Calculated properties

VMn2Al5 (I4/mmm), neutral H interstitial, 32-atom cell, from the pure elements
functional: MACE-MPA-0 (machine-learned potential)
E_f: 0.40 eV

ScAl2B6 (P6/mmm)
functional: PBEsol
density of states within about 0.4 eV of the Fermi energy: 0.161 states/eV per atom